DFT results

DFT-PBEsol predicts that HfZrSe4 (space group R-3m) has a density of 7.693 g/cm³, a mean distance to the nearest neighbour of 2.661 Å, a lattice constant a of 4.953 Å, a lattice constant c of 17.85 Å and a mean distance from the Se site to its 4 nearest neighbours of 2.823 Å.